1. Ca6Mg5Al (Immm): r2SCAN ratio of absorption cross-section to particle volume for a small sphere suspended in water at wavelengths of 400 to 700 nm 31 μm²/μm³, ratio of absorption cross-section to particle volume for a small sphere suspended in water at wavelengths of 700 to 1350 nm 8.2 μm²/μm³